β-Si₃N₄(0001) (6.0 NH₂/nm², 6.0 NH/nm²), Hf atom (in C6H19HfN4; bonded to 3 N, and to 2 N of the surface) of the adsorbed product of the step N-Hf(NEtMe)3* + N2H4 → N-Hf(NEtMe)2(NHNH2)* + HNEtMe (earlier: Hf(NEtMe)4 binds at N-H and loses NEtMe as HNEtMe), surface concentration Γ = 0.67 nm⁻² by HSE06 ΔSCF on r2SCAN+rVV10 geometries (remark: not checked against measurements; the product may have lower forms; less sure for a transition metal in a compound) -> core-level Hf 4f7/2 binding-energy shift (relative to Hf bonded to 4 N in gaseous Hf(NEtMe)4) -0.98 eV
an intermediate of the gas-phase ligand exchange Ti(N(CH3)2)4 + SiH2Cl2 → Ti(N(CH3)2)3Cl + SiH2ClN(CH3)2, singlet, with both the old and the new bonds, off the path by PW6B95-D3(BJ)//ωB97X-D3(BJ) (remark: not checked against measurements) -> enthalpy at 298 K relative to the separated reactants -32.5 kJ/mol
zinc-blende Si₀.₅Ge₀.₅ in No. 216, vacancy on the Si sublattice, alloy with ordered site occupancies, energetically preferred defect structure taken separately for each charge by hybrid DFT (HSE06) (remark: the spin is unsure; it may have changed its form; a charge isn't stable at this strain; not checked against measurements) -> transition level above the valence band top at -2% biaxial strain in the (001) plane in the most favourable orientation (+1/0) -0.337 eV
InGaZnO₄ (amorphous, 6.9 surface OH per nm²), surface Zn atom (bonded to 4 O; 1.8 Å below the surface's top heavy atom; one of 2 alike) by PBEsol ΔSCF on r2SCAN+rVV10 geometries (remark: its lab check passed, but had no case like this; one small patch, and a learned potential made the glass; the surface is metastable, as it has a lower form) -> core-level Zn 2p3/2 binding-energy shift (relative to the substrate's own line) 0.38 eV
process BOF₂(g) + e⁻ → BF₂(g) + O⁺(g) + 2e⁻ by PBE0-D3(BJ)//ωB97X-D3(BJ) (remark: not checked against measurements) -> thermochemical threshold energy at 0 K 19.47 eV
the reaction AlHF* → AlH* + F* on Al-terminated Al3Ti(110) by harmonic transition-state theory on rev-vdW-DF2 (remark: this method missed its lab check on barriers) -> log10 of the forward rate constant in s⁻¹ (200 °C) 7.6, log10 of the forward rate constant in s⁻¹ (300 °C) 8.6, log10 of the forward rate constant in s⁻¹ (400 °C) 9.3, log10 of the backward rate constant in s⁻¹ (300 °C, per site at unit coverages) 11.8
process SiH₂(OH)(g) + e⁻ → SiH(OH)(g) + H⁺(g) + 2e⁻ by CCSD(T)//ωB97X-D3(BJ) (remark: not checked against measurements) -> thermochemical threshold energy at 0 K 15.94 eV
an α-In2Se3-type monolayer of In2S3, at -4% biaxial strain, relaxed from a polar start, fourfold metal below and sixfold above by r2SCAN+rVV10 (remark: not checked against measurements; another form is lower than the polar one) -> shortest In-S distance (In with 4 neighbors) 2.38 Å, longest In-S distance (In with 4 neighbors) 2.48 Å, shortest In-S distance (In with 6 neighbors) 2.50 Å, longest In-S distance (In with 6 neighbors) 2.72 Å
wurtzite Al₀.₇₅Sc₀.₂₅N carrying Mg on the cation sublattice at 2.08% site occupancy and O on the anion sublattice at 2.08% site occupancy, stress-free, Al₃₅Sc₁₂MgN₄₇O SQS supercell, one configuration, monodomain by hybrid DFT (HSE06) (remark: not checked against measurements) -> elastic constant C11 328 GPa, elastic constant C12 146 GPa, elastic constant C13 130 GPa, elastic constant C33 240 GPa, elastic constant C44 106 GPa
parallel bilayer of HfSe2 in AbC CaB stacking, anion positions in capital letters, lowest atomic plane first by HSE06-D3(BJ) on r2SCAN+rVV10 geometries (remark: not checked against measurements; sensitive to the layer spacing, which this method didn't relax) -> energy relative to AbC AbC stacking 137.07 meV per unit cell
Ni vacancy on CsCl-structured NiAl(111) with Al termination, unreconstructed surface, lowest-energy termination by RPBE (remark: not checked against measurements; this ideal face wouldn't be stable in equilibrium) -> effective formation energy (against the bulk, stoichiometric crystal at 300 °C) 1.03 eV
AlN, H at an interstitial site, charge state +1, free-carrier scattering neglected, defect concentration 1 × 10²⁰ cm⁻³ by PBEsol (partly with r2SCAN force constants) + T-matrix and Boltzmann transport (remark: the same calculation in r2SCAN missed its lab check on dopants that give free carriers; the defect's scattering is probably a little low; rough, as an atom is too loosely held to be harmonic) -> mean phonon-defect scattering rate (2 THz) 380 ns⁻¹, mean phonon-defect scattering rate (3 THz) 74 ns⁻¹, mean phonon-defect scattering rate (4 THz) 51 ns⁻¹, mean phonon-defect scattering rate (6 THz) 50 ns⁻¹, mean phonon-defect scattering rate (8 THz) 100 ns⁻¹, mean phonon-defect scattering rate (12 THz) 140 ns⁻¹
*RhCl₂ → *RhCl + *Cl over Rh(111) by RPBE//rev-vdW-DF2 (remark: this method puts whole depositions too far uphill) -> reaction energy (each species adsorbed separately) 0.17 eV
isolated neutral W–Re atom pair, ΔE = E_pair − ΣE_atom, lowest electronic state identified by scalar-relativistic PBE0 (remark: not checked against measurements) -> interaction energy (0.45 Å apart) 7325.0 eV, interaction energy (0.5 Å apart) 5146.7 eV, interaction energy (0.6 Å apart) 2597.1 eV, interaction energy (0.7 Å apart) 1401.1 eV, interaction energy (0.8 Å apart) 790.6 eV, interaction energy (0.9 Å apart) 457.4 eV
zinc blende Al0.75Sc0.25N with Lu on 12.5% of the cation sites, stress-free, one quasi-random Al30Sc12Lu6N48 cell by r2SCAN+rVV10 (remark: not checked against measurements) -> energy relative to the wurtzite phase 123.5 meV per formula unit
a-Al₂O₃ on a-In₃GaZn₂O₈, O atom (bonded to 3 Al at 1.74 to 1.79 Å; 2.3 Å from the defect's centre; 5.2 Å into the amorphous Al2O3 from the interface) at an O vacancy (charge 0; 4.2 Å into the amorphous Al2O3 from the interface) in a stack by r2SCAN ΔSCF on HSE06 geometries (remark: atoms' shifts narrowly missed their lab check; one small model of the interface) -> core-level O 1s binding-energy shift (relative to the same atom without the defect) -0.15 eV
methylated amorphous SiO₂ as a model for SiOCH, with 2.8 Si–CH₃ nm⁻² and 1.4 OH nm⁻², tetrakis(dimethylamido)titanium adsorbed, in-plane cell area 1.45 nm² by ωB97M-V//r2SCAN+rVV10 (remark: not checked against measurements; one patch of a glass that a learned potential made; the slab may have a lower form) -> molecular adsorption energy (negative if bound) -0.95 eV
bare Ru(0001), reacted N2O (split into N2 (on Ru) and O (on Ru)), coverage 0.99 per nm² by r2SCAN on r2SCAN+rVV10 geometries (remark: other products may be lower) -> work function with the adsorbate 5.13 eV
single Mo-for-Si substitution 1.9 Å under the mixed Co–Si termination of CoSi₂(110) by RPBE on rescaled rev-vdW-DF2 geometries (remark: the same calculation in rev-vdW-DF2 missed its lab check on pure metals) -> substitution energy (Mo taken from solid Mo, Si returned to solid Si) 0.58 eV, segregation energy (from the like site 3.8 Å deep, negative if this site is favored) -0.12 eV
polar orthorhombic (Pca21) ZrO2 with Si on 6.25% of the cation sites, with the dopants filling adjacent cation planes in turn, normal to the polar phase's b axis, stress-free, Zr30Si2O64 cell, single domain, axis 1 the long one and 3 along the polarization as counted from fluorite by DFT (r2SCAN) (remark: not checked against measurements) -> piezoelectric constant d33 -4.3 pm/V, piezoelectric constant d31 -4.4 pm/V, piezoelectric constant d32 -1.1 pm/V, piezoelectric constant d15 -6.5 pm/V, piezoelectric constant d24 21.9 pm/V, piezoelectric constant d33,f of a clamped film (along c) -5.81 pm/V
In-Zn-O in the amorphous phase (In:Zn at. ratio 1:3), O atom (neighbours Zn at 1.85 Å (which has 4 O), Zn at 1.86 Å (4 O), In at 2.02 Å (6 O); 3.45 Å from the defect) at an O vacancy (charge +2; the missing O was bonded to 4 Zn; nearest metals Zn at 2.4 Å, Zn at 2.5 Å, Zn at 2.6 Å, Zn at 2.6 Å and Zn at 3.3 Å) by LAK ΔSCF on r2SCAN geometries (remark: not checked against measurements; a learned potential made the glass; includes a lasting rearrangement of the glass; without the cell's charged background, about 0.2 eV higher per unit of positive charge) -> core-level O 1s binding-energy shift (relative to its element's mean in the defect-free film) -0.59 eV
C6* (chain) → CCCCC* + C* on Al-terminated RuAl(100), chain-C6: a chain of bare carbon atoms by RPBE//rev-vdW-DF2 -> activation barrier from the adsorbed reactant 2.04 eV
charge-compensated Al/Y co-doped polar orthorhombic ZrO₂ (Pca2_1) with Al on 6.25% and Y on 6.25% of cation sites and vacancies on 3.12% of O sites, relaxed lattice parameters and positions (zero stress), one Zr₂₈Al₂Y₂O₆₂ SQS, no configurational averaging by hybrid DFT (HSE06) (remark: not checked against measurements; a more distorted form of the stress-free polar phase is lower) -> mean optical permittivity 4.48
polar o-Hf₀.₅Zr₀.₅O₂ co-doped on the cation sublattice with Ca (6.25%) and W (6.25%), 0 GPa, one Hf₁₄Zr₁₄Ca₂W₂O₆₄ quasirandom supercell, lowest of the unconstrained ferroelectric switching paths found, 32 formula units by r2SCAN+rVV10 -> volume per cation site (at the transition state) 34.08 Å³, theoretical band gap (at the transition state) 3.2 eV